Calculated properties

1. SiH2Br2 adsorbed on α-cristobalite SiO2(101) with 4.9 single silanols per nm², coverage 0.61 per nm², intact: ωB97M-V//r2SCAN+rVV10 (remark: the same calculation in r2SCAN+rVV10 missed its lab check) adsorption energy, defined as E(adsorbate/surface) − E(surface) − E(free adsorbate) -0.48 eV
2. InCl3 adsorbate on a bare silicon (100) substrate, p(2×2) buckled-dimer surface, associative (non-dissociative) adsorption at 0.85 nm⁻²: r2SCAN+rVV10 (remark: this method missed its lab check; partly dissociated, with a bond stretched by over 18%; counts from the monomer, though the vapour can be largely dimers; at best metastable, as a reacted form is lower in r2SCAN+rVV10) adsorption energy, defined as E(adsorbate/surface) − E(surface) − E(free adsorbate) -3.57 eV